{"formula": "Sr₂PdPtP₂", "sg": "No. 44", "xc": "r²SCAN", "mass density [g/cm3]": 6.91, "E_hull (compound itself excluded from the hull) [meV atom⁻¹]": 20, "cohesive energy [eV atom⁻¹]": 4.53, "DOS at the Fermi level [per eV per atom]": 0.41}
{"formula": "Na₂CdZnF₆", "sg": "No. 146", "xc": "a switching path (energies and Berry phases in r²SCAN)", "intrinsic coercive field [MV/cm]": 26.9}
{"formula": "K₂Zr(BO₃)₂", "sg": "No. 166", "xc": "HSE06", "E_form [eV atom⁻¹]": -2.7}
{"formula": "Bi₂SnTe₄", "sg": "No. 166", "xc": "vdW-DF-cx", "mass density [g/cm3]": 7.54, "E_hull (compound itself excluded from the hull) [meV atom⁻¹]": -10, "lab value": "density = 7.49 g/cm³ (trigonal, calculated from lattice parameters)"}
{"formula": "SnGeF6", "sg": "R-3", "xc": "r²SCAN+rVV10", "net magnetization [μB per atom]": 0.0}
{"formula": "zircon-type scandium orthophosphate", "xc": "HSE06", "net magnetization [μB per atom]": 0.0}
{"formula": "CaPd₃Si₂", "sg": "No. 191", "xc": "PBEsol", "cell volume per atom [Å^3/atom]": 17}
{"formula": "Sr3InRhO6", "sg": "R-3c", "xc": "an independent-particle absorption spectrum (r²SCAN+rVV10, shifted to HSE06's gap)", "Δn(589 nm)": 0.156, "refractive index at 589 nm": 2.13, "calculated absorption onset offset E_onset − Eg [eV]": 0.66}
{"formula": "ScAlF₆", "sg": "No. 149", "xc": "HSE06", "calculated E_gap [eV]": 9.2}
{"formula": "NbW3", "sg": "P4/mmm", "xc": "r²SCAN", "E_form [eV atom⁻¹]": 0.0}
{"formula": "LiHCl2", "sg": "Fdd2", "xc": "r²SCAN", "mass density [g/cm3]": 1.64, "E_hull (compound itself excluded from the hull) [meV atom⁻¹]": 62, "cohesive energy [eV atom⁻¹]": 2.89}
{"formula": "TiSeCl", "sg": "Pmmn", "xc": "rev-vdW-DF2", "net magnetization [μB per atom]": 0.0}